{"formula": "W substituting for Si at the (211) twin boundary in C11b MoSi2", "case": "most stable site, one solute atom per 0.85 nm²", "xc": "r2SCAN", "distance from the W solute to the nearest Si atom [Å]": 2.62, "distance from the W solute to the nearest Mo atom [Å]": 2.65, "Bader charge on the W solute atom [e]": 0.39, "on-site moment of the W solute by Hirshfeld population analysis [μ_B]": 0.00, "V_Vor(W solute) [Å3]": 15.3}